Simulation summary

At the DFT-r2SCAN level, Ni4Zn2AlGe (space group #166) shows a density of 8.23 g/cm³, an energy above competing phases of 17 meV/atom, a cohesive energy of 3.96 eV/atom and a states at Fermi level of 0.43 per eV per atom. According to DFT-r2SCAN, t-lanthanum orthovanadate has a formation energy of -3.29 eV/atom.